Relaxed structures from a DFT study of interstitial Be at the As core of the 30° Shockley partial in GaAs (F-43m)

They can include metastable forms and reference structures, such as a clean host or a free molecule. Learned potentials proposed many of the starting structures, and made any amorphous part.

The host after the guest has left (288 As and 288 Ga atoms), relaxed in r2SCAN:
576
Lattice="21.4436 -19.6645 0.9696 20.3312 19.6645 -0.8532 0 0 16.0337" pbc="T T T"
Ga 12.538 6.965 -0.255
As 12.517 9.431 -0.322
Ga 28.727 10.267 -0.34
As 17.213 6.129 -0.16
As 24.169 6.12 -0.16
Ga 26.473 6.944 -0.224
As 19.494 9.387 -0.168
As 26.438 9.397 -0.246
Ga 14.846 10.228 -0.216
Ga 21.807 10.195 -0.18
As 21.797 12.646 -0.16
As 14.856 12.686 -0.199
Ga 24.105 13.459 -0.217
As 24.118 15.898 -0.162
As 21.932 2.843 -0.06
Ga 17.278 3.673 -0.087
Ga 24.234 3.667 -0.095
Ga 19.529 6.933 -0.144
Ga 17.184 13.489 -0.143
As 17.239 15.945 -0.06
Ga 19.568 16.769 -0.056
Ga 15.091 0.412 0.041
As 12.793 -0.41 0.073
Ga 8.144 0.347 0.077
Ga 22.038 0.388 0.053
Ga 12.912 -2.862 0.206
As 10.619 -3.688 0.292
Ga 26.86 -2.87 0.257
As 29.298 -6.946 0.442
Ga 10.671 -6.136 0.365
As 31.638 -3.589 0.408
Ga 29.3 -9.422 0.519
As 8.368 -6.955 0.501
Ga 31.623 -6.071 0.52
Ga 6.057 -2.869 0.461
Ga 33.991 -2.808 0.864
Ga 4.117 0.363 0.918
As 41.2 -0.434 1.089
Ga 38.92 0.414 1.168
As 34.157 -0.365 1.289
As 4.336 2.812 1.312
Ga 34.501 3.757 1.507
As 34.539 6.201 1.527
Ga 6.706 3.589 1.603
As 6.703 6.073 1.569
Ga 29.918 7.012 1.644
As 29.894 9.454 1.637
As 32.205 2.99 1.67
Ga 9.027 6.931 1.657
Ga 11.341 10.26 1.657
As 11.461 2.854 1.821
Ga 27.692 3.678 1.846
As 13.717 6.143 1.773
As 27.635 6.135 1.772
Ga 16.039 6.949 1.832
Ga 23.007 6.933 1.845
As 16.012 9.407 1.8
As 22.969 9.386 1.821
Ga 18.334 10.211 1.835
Ga 25.277 10.208 1.766
As 25.253 12.657 1.778
As 25.396 2.849 1.913
As 18.454 2.853 1.933
Ga 13.775 3.683 1.866
Ga 20.763 3.663 1.932
As 20.697 6.118 1.867
As 18.337 12.669 1.861
Ga 20.657 13.48 1.858
As 20.7 15.937 1.937
Ga 23.023 16.752 1.882
As 30.04 -0.416 1.955
Ga 18.568 0.4 2.048
Ga 25.522 0.394 2.018
As 9.298 -0.432 2.132
As 16.267 -0.412 2.056
As 23.223 -0.435 2.06
Ga 11.593 0.404 2.06
As 18.755 -16.79 2.224
Ga 21.083 -15.977 2.21
As 14.079 -3.681 2.214
As 21.044 -3.7 2.196
Ga 16.38 -2.865 2.175
Ga 23.358 -2.89 2.21
As 21.137 -13.519 2.291
Ga 16.515 -12.665 2.317
Ga 23.47 -12.726 2.331
As 23.475 -10.262 2.34
As 16.511 -10.214 2.323
Ga 18.825 -9.412 2.304
As 18.793 -6.957 2.269
Ga 21.109 -6.156 2.276
Ga 14.141 -6.133 2.291
As 28.051 -3.692 2.305
Ga 9.444 -2.875 2.294
Ga 30.368 -2.828 2.334
Ga 25.803 -9.457 2.424
Ga 11.871 -9.397 2.393
As 25.781 -6.992 2.358
As 11.836 -6.95 2.361
Ga 28.098 -6.149 2.418
Ga 32.163 0.652 2.381
Ga 7.203 -6.122 2.513
As 7.151 -3.67 2.504
As 30.467 -10.257 2.551
As 32.794 -6.929 2.559
Ga 35.133 -6.146 2.765
As 35.184 -3.687 2.846
Ga 37.538 -2.889 2.925
As 2.888 -0.451 2.89
Ga 0.598 0.401 2.993
As 37.781 -0.436 3.151
Ga 35.501 0.372 3.255
As 35.634 2.861 3.462
Ga 33.385 7.023 3.539
As 31.065 6.265 3.649
As 7.926 2.787 3.68
Ga 31.098 3.85 3.678
As 10.213 6.118 3.692
As 12.514 9.428 3.687
Ga 28.733 10.249 3.654
As 28.855 2.858 3.837
Ga 10.246 3.65 3.787
As 17.211 6.127 3.849
As 24.172 6.118 3.846
Ga 26.476 6.947 3.78
Ga 12.532 6.96 3.755
As 19.493 9.386 3.84
As 26.437 9.397 3.758
Ga 14.841 10.232 3.793
Ga 21.807 10.196 3.831
As 14.849 12.694 3.812
Ga 24.107 13.462 3.805
As 21.931 2.842 3.945
As 14.963 2.863 3.894
Ga 17.277 3.671 3.921
Ga 24.232 3.663 3.911
Ga 19.528 6.932 3.864
As 21.798 12.648 3.855
Ga 17.179 13.492 3.87
As 24.121 15.905 3.873
Ga 15.091 0.409 4.04
Ga 22.052 0.388 4.048
Ga 28.916 0.376 3.981
As 17.23 15.949 3.961
Ga 19.561 16.772 3.961
As 12.794 -0.415 4.071
As 19.75 -0.425 4.059
As 26.632 -0.432 4.064
Ga 8.07 0.347 4.118
As 22.238 -16.805 4.211
Ga 17.602 -15.965 4.242
As 17.558 -3.685 4.186
As 24.537 -3.714 4.241
Ga 12.906 -2.867 4.21
Ga 19.867 -2.879 4.181
Ga 24.591 -15.999 4.263
As 17.661 -13.506 4.307
As 24.631 -13.537 4.349
Ga 19.979 -12.698 4.297
As 19.984 -10.239 4.31
Ga 15.35 -9.395 4.328
Ga 22.307 -9.44 4.334
As 22.279 -6.98 4.294
As 15.314 -6.946 4.292
Ga 24.6 -6.173 4.34
Ga 17.624 -6.139 4.264
As 10.612 -3.695 4.298
Ga 26.85 -2.878 4.273
As 13.04 -10.199 4.387
Ga 10.67 -6.143 4.37
As 31.654 -3.587 4.411
Ga 26.975 -12.752 4.511
As 26.981 -10.275 4.455
Ga 29.302 -9.42 4.53
As 8.368 -6.968 4.493
As 29.302 -6.944 4.45
Ga 31.628 -6.071 4.526
Ga 6.062 -2.862 4.588
Ga 34.03 -2.845 4.855
Ga 4.022 0.387 4.937
Ga 32.245 0.653 4.863
As 41.181 -0.427 5.104
Ga 38.888 0.412 5.195
As 6.174 -0.561 5.29
As 34.367 -0.43 5.278
As 4.297 2.83 5.311
Ga 34.522 3.764 5.476
As 34.546 6.206 5.523
As 32.24 2.979 5.632
Ga 6.679 3.57 5.607
As 6.695 6.061 5.581
As 29.899 9.44 5.642
Ga 9.02 6.922 5.667
Ga 29.917 7.005 5.675
Ga 11.337 10.255 5.666
As 11.463 2.838 5.828
Ga 27.683 3.679 5.822
As 13.715 6.14 5.782
As 27.631 6.135 5.778
Ga 16.037 6.946 5.839
As 16.01 9.404 5.806
As 22.967 9.377 5.829
Ga 18.332 10.206 5.843
Ga 25.276 10.192 5.776
As 25.26 12.637 5.791
As 25.389 2.846 5.921
As 18.457 2.851 5.939
Ga 13.773 3.68 5.873
Ga 20.765 3.66 5.94
As 20.697 6.114 5.874
Ga 23.007 6.926 5.85
As 18.335 12.663 5.868
Ga 20.652 13.476 5.869
As 20.692 15.933 5.949
Ga 23.007 16.764 5.903
As 16.285 -0.414 6.05
As 30.241 -0.356 5.953
Ga 18.584 0.398 6.047
As 23.197 -0.439 6.078
Ga 11.65 0.387 6.083
Ga 25.485 0.391 6.051
As 18.745 -16.79 6.237
Ga 21.076 -15.978 6.223
As 14.089 -3.687 6.212
As 21.039 -3.702 6.203
Ga 16.388 -2.868 6.178
Ga 23.352 -2.892 6.22
As 9.368 -0.441 6.152
As 21.134 -13.519 6.3
Ga 16.52 -12.661 6.318
Ga 23.465 -12.716 6.347
As 16.512 -10.211 6.328
Ga 18.825 -9.411 6.311
As 18.79 -6.957 6.276
Ga 21.107 -6.158 6.285
Ga 14.148 -6.138 6.295
As 28.075 -3.67 6.31
Ga 9.467 -2.887 6.319
Ga 30.398 -2.789 6.332
As 23.475 -10.254 6.352
Ga 11.875 -9.407 6.401
Ga 25.805 -9.449 6.435
As 11.845 -6.961 6.361
As 25.789 -6.981 6.366
Ga 28.109 -6.134 6.425
Ga 7.235 -6.207 6.543
As 7.201 -3.78 6.549
As 30.463 -10.264 6.56
As 32.788 -6.933 6.57
Ga 35.125 -6.147 6.783
As 35.164 -3.686 6.878
Ga 37.511 -2.876 6.94
As 2.813 -0.434 6.916
Ga 0.548 0.406 7.023
As 37.692 -0.414 7.185
Ga 35.4 0.453 7.33
As 35.61 2.912 7.48
Ga 33.384 6.999 7.545
As 31.083 6.179 7.649
As 7.912 2.756 7.69
Ga 31.096 3.728 7.667
As 10.207 6.101 7.699
As 12.51 9.419 7.694
Ga 28.746 10.199 7.661
As 28.824 2.879 7.835
Ga 10.244 3.628 7.792
Ga 26.472 6.931 7.791
Ga 12.527 6.95 7.763
As 19.49 9.382 7.849
As 26.44 9.379 7.768
Ga 14.839 10.22 7.801
Ga 21.803 10.185 7.839
As 14.848 12.68 7.818
Ga 24.098 13.435 7.81
Ga 28.996 0.434 7.915
As 14.973 2.863 7.898
Ga 17.283 3.673 7.927
Ga 24.233 3.661 7.921
As 17.213 6.128 7.856
As 24.167 6.113 7.856
Ga 19.529 6.929 7.872
As 21.788 12.635 7.864
Ga 17.175 13.483 7.874
As 24.093 15.876 7.883
As 26.697 -0.42 8.041
Ga 15.143 0.411 8.045
As 21.931 2.84 7.955
As 17.221 15.94 7.957
Ga 19.544 16.766 7.965
As 12.868 -0.425 8.07
As 19.741 -0.427 8.074
Ga 22.038 0.385 8.066
As 22.224 -16.802 8.227
As 17.556 -3.688 8.195
As 24.543 -3.707 8.248
Ga 12.94 -2.877 8.217
Ga 19.865 -2.882 8.191
Ga 8.145 0.325 8.165
Ga 17.597 -15.957 8.255
Ga 24.577 -15.997 8.277
As 17.655 -13.498 8.318
Ga 19.975 -12.694 8.306
As 19.983 -10.235 8.319
Ga 15.346 -9.404 8.337
Ga 22.306 -9.436 8.347
As 15.312 -6.952 8.301
As 22.28 -6.976 8.304
Ga 24.603 -6.167 8.347
Ga 17.621 -6.142 8.273
As 10.655 -3.721 8.298
Ga 26.859 -2.87 8.273
As 24.626 -13.537 8.363
As 13.037 -10.217 8.395
Ga 10.694 -6.168 8.377
As 31.637 -3.589 8.423
Ga 26.97 -12.755 8.519
As 26.979 -10.278 8.464
Ga 29.298 -9.421 8.537
As 8.411 -7.044 8.497
As 29.297 -6.946 8.459
Ga 31.622 -6.071 8.536
Ga 6.076 -3.037 8.618
Ga 33.989 -2.806 8.876
Ga 3.876 0.388 8.987
As 41.146 -0.435 9.107
As 6.061 -0.646 9.239
Ga 38.883 0.418 9.177
As 34.157 -0.362 9.295
As 4.298 2.817 9.32
Ga 34.498 3.759 9.521
As 34.535 6.203 9.544
Ga 6.693 3.565 9.623
As 6.693 6.055 9.588
As 32.2 2.996 9.687
Ga 9.02 6.921 9.672
Ga 29.925 6.987 9.661
As 29.907 9.42 9.653
Ga 11.337 10.254 9.673
As 11.48 2.843 9.832
As 13.721 6.143 9.789
As 27.636 6.127 9.789
Ga 16.041 6.948 9.848
As 16.009 9.405 9.816
As 22.965 9.371 9.838
Ga 25.275 10.179 9.783
As 25.261 12.621 9.793
As 25.394 2.845 9.931
As 18.456 2.851 9.949
Ga 13.787 3.685 9.877
Ga 20.764 3.659 9.948
Ga 27.691 3.672 9.863
As 20.695 6.112 9.883
Ga 23.005 6.921 9.861
Ga 18.33 10.206 9.852
As 18.326 12.662 9.879
Ga 20.643 13.468 9.877
Ga 22.974 16.752 9.908
As 30.04 -0.415 9.973
Ga 25.519 0.391 10.035
As 20.667 15.923 9.955
As 9.483 -0.468 10.111
As 16.29 -0.414 10.075
As 23.218 -0.436 10.078
Ga 11.73 0.399 10.057
Ga 18.584 0.398 10.066
As 18.742 -16.787 10.244
Ga 21.068 -15.968 10.234
As 14.099 -3.691 10.23
As 21.04 -3.699 10.213
Ga 16.396 -2.868 10.191
Ga 23.356 -2.89 10.228
As 21.129 -13.513 10.31
Ga 16.512 -12.664 10.332
As 16.508 -10.212 10.34
Ga 18.822 -9.411 10.321
As 18.79 -6.956 10.286
Ga 21.107 -6.156 10.294
Ga 14.154 -6.142 10.308
As 28.05 -3.691 10.322
Ga 9.511 -2.924 10.309
Ga 23.463 -12.722 10.362
As 23.472 -10.26 10.364
Ga 25.801 -9.456 10.444
Ga 11.878 -9.414 10.41
As 11.853 -6.968 10.378
As 25.779 -6.991 10.376
Ga 28.097 -6.149 10.435
Ga 30.368 -2.827 10.35
Ga 32.163 0.656 10.397
Ga 7.263 -6.315 10.523
As 7.282 -3.911 10.514
As 30.462 -10.265 10.566
As 32.789 -6.934 10.576
Ga 35.127 -6.149 10.781
As 35.173 -3.689 10.862
Ga 37.522 -2.89 10.941
As 2.696 -0.446 10.95
Ga 0.455 0.418 11.039
As 37.759 -0.436 11.167
Ga 35.484 0.374 11.272
As 35.624 2.862 11.481
Ga 33.384 7.021 11.561
As 7.967 2.786 11.693
Ga 31.096 3.851 11.702
As 10.222 6.124 11.704
As 31.062 6.266 11.679
As 12.515 9.429 11.703
Ga 28.754 10.187 11.684
As 6.117 -0.648 11.81
Ga 10.277 3.662 11.796
Ga 26.476 6.936 11.799
Ga 12.539 6.964 11.77
As 26.442 9.382 11.777
Ga 14.841 10.231 11.81
Ga 21.807 10.191 11.846
As 14.843 12.691 11.829
Ga 24.108 13.45 11.811
As 14.972 2.864 11.909
As 28.854 2.858 11.856
Ga 17.283 3.674 11.937
Ga 24.23 3.658 11.93
As 17.214 6.128 11.865
As 24.171 6.111 11.864
Ga 19.529 6.931 11.881
As 19.494 9.385 11.857
As 21.797 12.641 11.866
Ga 17.171 13.487 11.887
As 24.119 15.895 11.866
Ga 28.914 0.376 11.998
As 21.929 2.84 11.964
As 17.21 15.943 11.977
Ga 19.534 16.765 11.977
As 12.851 -0.42 12.094
As 19.748 -0.425 12.086
As 26.63 -0.432 12.082
Ga 8.312 0.363 12.072
Ga 15.131 0.412 12.066
Ga 22.05 0.386 12.07
As 22.214 -16.801 12.237
As 17.558 -3.685 12.211
Ga 12.941 -2.873 12.229
Ga 19.867 -2.879 12.202
Ga 17.591 -15.961 12.261
Ga 24.587 -16.023 12.297
As 17.655 -13.502 12.326
Ga 19.972 -12.694 12.317
As 19.98 -10.236 12.329
Ga 15.349 -9.395 12.35
As 22.276 -6.979 12.314
As 15.314 -6.946 12.317
Ga 17.624 -6.139 12.285
As 10.658 -3.719 12.318
As 24.535 -3.713 12.259
Ga 26.849 -2.878 12.29
As 24.627 -13.556 12.376
As 13.039 -10.2 12.413
Ga 22.304 -9.438 12.356
Ga 10.693 -6.168 12.388
Ga 24.598 -6.172 12.358
As 31.651 -3.588 12.429
Ga 26.97 -12.761 12.53
As 26.979 -10.282 12.471
Ga 29.299 -9.423 12.545
As 8.413 -7.049 12.525
As 29.3 -6.947 12.466
Ga 31.626 -6.073 12.543
Ga 6.109 -3.028 12.463
Ga 34.026 -2.845 12.874
Ga 4.049 0.343 12.894
Ga 32.244 0.653 12.882
As 41.099 -0.436 13.141
Ga 38.828 0.418 13.229
As 34.365 -0.43 13.301
As 4.356 2.783 13.32
Ga 34.518 3.764 13.498
As 34.544 6.207 13.545
Ga 6.729 3.565 13.635
As 6.705 6.055 13.592
As 32.237 2.978 13.654
Ga 9.027 6.927 13.68
Ga 29.917 7.008 13.711
As 29.9 9.443 13.696
Ga 11.339 10.258 13.682
As 11.475 2.854 13.843
Ga 27.683 3.68 13.843
As 13.721 6.145 13.798
As 27.631 6.136 13.801
As 16.012 9.407 13.822
As 22.97 9.38 13.845
Ga 25.279 10.196 13.789
As 25.265 12.642 13.797
As 25.389 2.847 13.94
Ga 13.784 3.687 13.888
As 20.697 6.116 13.892
Ga 16.042 6.95 13.855
Ga 23.007 6.928 13.868
Ga 18.334 10.207 13.859
As 18.336 12.663 13.882
Ga 20.653 13.475 13.879
As 20.693 15.93 13.95
Ga 23.006 16.771 13.901
As 30.239 -0.356 13.97
As 18.456 2.853 13.959
Ga 20.765 3.661 13.959
As 9.385 -0.437 14.138
As 16.28 -0.411 14.092
As 23.197 -0.438 14.098
Ga 11.657 0.404 14.062
Ga 18.579 0.4 14.078
Ga 25.485 0.392 14.07
Ga 21.066 -15.971 14.245
As 14.09 -3.683 14.248
As 21.038 -3.701 14.224
Ga 16.389 -2.865 14.205
Ga 23.352 -2.892 14.239
As 18.733 -16.788 14.256
As 21.129 -13.515 14.32
Ga 16.518 -12.66 14.34
As 16.51 -10.211 14.35
Ga 18.823 -9.41 14.331
As 18.79 -6.956 14.297
Ga 21.106 -6.156 14.304
Ga 14.147 -6.135 14.322
As 28.074 -3.672 14.327
Ga 9.478 -2.892 14.3
Ga 30.396 -2.79 14.35
Ga 23.465 -12.725 14.37
As 23.476 -10.26 14.37
Ga 11.875 -9.403 14.429
As 11.844 -6.956 14.398
As 25.788 -6.984 14.382
Ga 28.109 -6.136 14.441
Ga 25.805 -9.452 14.451
Ga 7.24 -6.203 14.508
As 7.216 -3.773 14.494
As 30.465 -10.261 14.575
As 32.788 -6.931 14.587
Ga 35.125 -6.147 14.802
As 35.163 -3.686 14.898
As 2.821 -0.434 14.901
Ga 37.509 -2.877 14.964
Ga 0.548 0.402 14.999
As 37.683 -0.417 15.228
Ga 35.392 0.452 15.362
As 35.609 2.911 15.5
Ga 33.384 7.003 15.567
As 5.973 -0.584 15.745
As 7.956 2.79 15.713
Ga 31.096 3.729 15.69
As 10.221 6.126 15.714
As 31.084 6.18 15.678
Ga 10.263 3.663 15.809
Ga 28.996 0.435 15.933
As 14.965 2.866 15.92
As 28.825 2.88 15.855
As 19.74 -0.425 16.098
As 26.698 -0.42 16.058
As 22.235 -16.81 16.232
As 17.555 -3.687 16.22
Ga 19.864 -2.88 16.212
Ga 17.595 -15.957 16.276
Ga 24.607 -16.042 16.289
As 17.656 -13.499 16.337
Ga 19.974 -12.694 16.327
As 19.984 -10.236 16.337
As 15.311 -6.95 16.325
As 22.281 -6.976 16.32
Ga 17.621 -6.141 16.294
As 24.544 -3.708 16.265
As 24.638 -13.567 16.372
As 13.037 -10.213 16.42
Ga 15.346 -9.402 16.358
Ga 22.307 -9.436 16.361
Ga 24.604 -6.168 16.363
Ga 26.975 -12.759 16.53
As 26.98 -10.281 16.477
